Simulation summary

CaN2 (space group I4/mmm), B substituting for N, 1 in 16 | MS2 (remark: doubtful: it includes the strain energy of another functional's geometry) | substitution energy -0.20 eV
cubic perovskite CsCdF3 (space group Pm-3m), Rb substituting for Cs, 1 in 8 | PBE+D3(BJ) (remark: doubtful: it includes the strain energy of another functional's geometry) | substitution energy 0.07 eV
L10 NiCu, Mn substitutional on Cu (Mn(Cu)), on 1 of 16 sublattice sites | DFT-PBE | substitution energy -0.46 eV
CuPt-ordered In₀.₅Al₀.₅P (space group R3m), Ge substitutional on P (Ge(P)) (next to 3 Al and 1 In), on 1 of 14 sublattice sites | optB86b-vdW (remark: doubtful: it includes the strain energy of another functional's geometry) | substitution energy 1.89 eV